Computed values

crystal & symmetry & system & functional & remark & result \\
\hline
MgCu2O3 & Pmmn & F substituting for O (4-fold site), 1 in 24 & HSE06 & doubtful: the cell isn't fully relaxed & substitution energy E$_{sub}$ -1.06 eV \\
Nb2PtGa3 & P63/mmc & (10-10) surface, 13.4 Å film & HSE06 & doubtful: it includes the strain energy of another functional's geometry & E$_{surf}$ 1.78 J/m2 \\